With DFT-r2SCAN, we obtain for Ca4PdAg2 in R-3m, No. 166 a color coordinate L* of 85, a CIELAB red-green coordinate a* of -5, a CIELAB yellow-blue coordinate b* of 11 and a chroma in the CIE L*a*b* colour space of 12.
With DFT-r2SCAN, we obtain for V3RhC in C2/m a principal EFG component Vzz at the Rh site of -3.42 ×10²¹ V/m², an electric field gradient asymmetry η at the rhodium nucleus of 0.41, a principal EFG component Vzz at the C site of 0.43 ×10²¹ V/m² and an electric field gradient asymmetry η at the carbon nucleus of 0.80.
With DFT-r2SCAN, we obtain for AgIr2S4 in Fd-3m, No. 227 a principal EFG component Vzz at the Ag site of 0.00 ×10²¹ V/m², a principal EFG component Vzz at the S site of -2.65 ×10²¹ V/m², an electric field gradient asymmetry η at the sulfur nucleus of 0.00, an abs(CQ) for S of 4.44 MHz and a highest S NQR frequency of 2.22 MHz.
Calculations on MgGe(PO4)2 in C2/m with DFT-r2SCAN yield an abs(CQ) for Ge of 31.6 MHz, a highest Ge NQR frequency of 5.25 MHz, a principal EFG component Vzz at the P site of -3.51 ×10²¹ V/m² and an electric field gradient asymmetry η at the phosphorus nucleus of 0.03.
With DFT-r2SCAN, we obtain for Ni5SnS in P4/mmm, No. 123 a K0 of 181 GPa.
Calculations on Y2ScP3 in I4/mmm, No. 139 with DFT-r2SCAN yield a principal EFG component Vzz at the Y site of 1.09 ×10²¹ V/m², an electric field gradient asymmetry η at the yttrium nucleus of 0.00, a principal EFG component Vzz at the Sc site of -1.55 ×10²¹ V/m², an electric field gradient asymmetry η at the scandium nucleus of 0.00, an abs(CQ) for Sc of 8.26 MHz and a highest Sc NQR frequency of 1.77 MHz.
Calculations on Li2MnRh3O8 in R-3m, No. 166 with r2SCAN+U yield an enthalpy of formation of -1.52 eV atom⁻¹.
With DFT-r2SCAN, we obtain for skutterudite CoP3 a modulus of rigidity of 131 GPa, a tensile modulus of 308 GPa, a ν of 0.18, a ρ_calc of 4.44 g/cc, a bulk modulus of 158 GPa and an A^U of 0.02. As measured, CoP3 (Im-3) has a density of 4.41 g/cm³ (skutterudite, 298 K, X-ray density) and a bulk modulus of 152 GPa (skutterudite).
Calculations on recoil-free γ-ray resonance absorption by iridium-193 in Y3IrAu2 in P4/mmm, No. 123 with DFT-r2SCAN yield a δ(Ir) relative to metallic Ir of 1.53 mm/s.
Calculations on Mg2RhBi2 in I41/amd, No. 141 with r2SCAN+rVV10 yield a closest Mg–Rh contact distance of 2.65 angstrom and a closest Rh–Bi contact distance of 2.79 angstrom.
Calculations on NaTlCaO3 in P21/m, No. 11 with DFT-HSE06 yield a calculated Eg of 2.22 eV.
Calculations on SrYGa2 in P4/mmm with DFT-r2SCAN yield a per-atom electron population of the occupied Y(4d) states of 2.1, an yttrium 4d band centre (filled states only, Fermi level at zero) of -2.32 eV, a per-atom electron population of the occupied Ga(4s) states of 1.4, a gallium 4s band centre (filled states only, Fermi level at zero) of -6.10 eV, a per-atom electron population of the occupied Ga(4p) states of 2.4 and a gallium 4p band centre (filled states only, Fermi level at zero) of -1.74 eV.
Calculations on MgCdTe2 in Pmc21, No. 26 with DFT-HSE06 yield a calculated Eg of 2.42 eV.
Calculations on Zr2FeGa8 in P4/mmm with DFT-r2SCAN yield a V/N of 16.5 Å³ per atom.
Calculations on La2Pd6GaSi in Pmmn, No. 59 with DFT-r2SCAN yield an imaginary part of the interband dielectric function at 3 eV of 11 and an imaginary part of the interband dielectric function at 5 eV of 6.4.
With DFT-r2SCAN, we obtain for KOH in P21/c, No. 14 an enthalpy of formation of -1.44 eV atom⁻¹. Experiment gives KOH (P21/m) a formation enthalpy of -424.7 kJ/mol (298 K).
Calculations on Ti2PtAs2 in P63/mmc, No. 194 with DFT-r2SCAN yield an average Bader volume per Ti atom of 11.2 Å3, an average Bader volume per Pt atom of 20.2 Å3 and an average Bader volume per As atom of 21.6 Å3.
Calculations on Li4FeNbTe2O12 in P1, No. 1 with r2SCAN+U yield a Fe-projected spin moment magnitude from a calculation with spin-orbit coupling of 3.97 μ_B.
Calculations on BaVO(H2PO4)(PO4)·H2O in P21/c, No. 14 with r2SCAN+U yield an enthalpy of formation of -2.24 eV atom⁻¹.
With DFT-r2SCAN, we obtain for V3W4Mo4 in C2/m, No. 12 a Mo–Mo nearest-neighbor distance of 2.67 angstrom, a closest V–Mo contact distance of 2.67 angstrom, a closest V–W contact distance of 2.67 angstrom and a closest W–Mo contact distance of 2.67 angstrom.
Calculations on UTaB4 in P6/mmm, No. 191 with DFT-r2SCAN yield a density of states at the Fermi level with spin-orbit coupling of 0.35 per eV per atom.
Calculations on BaSr2V2O8 in R-3m with DFT-r2SCAN yield a bandgap pressure coefficient αP of 15.2 meV/GPa, a calculated dE_g/d ln V of -1.29 eV, a calculated volume deformation potential of the minimum direct band gap of -1.20 eV and a bulk modulus of 84.7 GPa.
With DFT-r2SCAN, we obtain for Sc2CoAl3 in P63/mmc a Re(ε) at 633 nm of -0.57 and an imaginary relative permittivity (2nk) at 633 nm of 26.
With r2SCAN+rVV10, we obtain for CuAuSe2 in C2/m, No. 12 a density of electronic states at εF of 0.21 per eV per atom.
With r2SCAN+rVV10, we obtain for C18H14N2S4 in P21/c a per-atom electron population of the occupied C(2p) states of 2.7, a DOS-weighted average of E − E_VBM over occupied C 2p states of -5.80 eV, a per-atom electron population of the occupied H(1s) states of 0.6, a DOS-weighted average of E − E_VBM over occupied H 1s states of -6.27 eV, a per-atom electron population of the occupied N(2p) states of 3.0 and a DOS-weighted average of E − E_VBM over occupied N 2p states of -6.35 eV.
With DFT-r2SCAN, we obtain for SrCaCuGe3 in Fmmm, No. 69 a closest Cu–Ge contact distance of 2.34 angstrom, a closest Ca–Ge contact distance of 3.27 angstrom and a closest Sr–Ge contact distance of 3.29 angstrom.
Calculations on GaMo4S8 in F-43m with DFT-r2SCAN yield an average net Bader charge per Ga atom of 1.31 e, an average net Bader charge per Mo atom of 1.28 e and an average net Bader charge per S atom of -0.80 e.
With r2SCAN+rVV10, we obtain for LiCeEuSe3 in Cmcm an abs(CQ) for Eu of 175 MHz and a highest Eu NQR frequency of 50.0 MHz.
With DFT-r2SCAN, we obtain for Na2LiAgCl4 in Imma, No. 74 an energy offset between the first and second valence bands of 0.00 eV.
With DFT-r2SCAN, we obtain for TiRhPdCu in F-43m a color coordinate L* of 79, a CIELAB red-green coordinate a* of -6, a CIELAB yellow-blue coordinate b* of -3 and a chroma in the CIE L*a*b* colour space of 7.
With DFT-r2SCAN, we obtain for Y3In2Ga3O12 garnet a V/N of 12.5 Å³ per atom.
With DFT-r2SCAN, we obtain for Ca2ScPt4Al3 in P-4m2, No. 115 an abs(CQ) for Sc of 12.1 MHz and a highest Sc NQR frequency of 2.58 MHz.